ordered Cd0.2Hg0.2Zn0.6Se (R3m) / r²SCAN / heat of formation -0.68 eV per atom
Pb1 Pt6 Ta1 (Amm2) / r²SCAN+SOC (remark: doubtful: it includes the strain energy of another functional's geometry) / heat of formation -0.36 eV per atom
Ag3 Fr1 K2 Sb2 (R-3m) / r²SCAN / heat of formation -0.43 eV per atom
Nb2 S5 (C2/m) / MACE-MPA-0 (machine-learned potential) / heat of formation -0.59 eV per atom